First-principles data

crystal; system; functional; remark; ²H C_Q [MHz]; asymmetry ηQ of the quadrupole coupling tensor
amorphous In-Ga oxide (In:Ga = 2:1); "H atom (of a hydroxyl; nearest O at 0.978 and 1.81 Å; its O has Ga at 1.91 Å (which has 5 O), Ga at 2.08 Å (5 O), In at 2.52 Å (6 O)) at interstitial H (charge +1; as a hydroxyl; nearest metals Ga at 2.4 Å, In at 2.4 Å, Ga at 2.6 Å, Ga at 2.6 Å and In at 2.8 Å)"; r²SCAN; "such values missed their lab check, which had only other elements; a learned potential made the glass; includes a lasting rearrangement of the glass"; 0.248; 0.10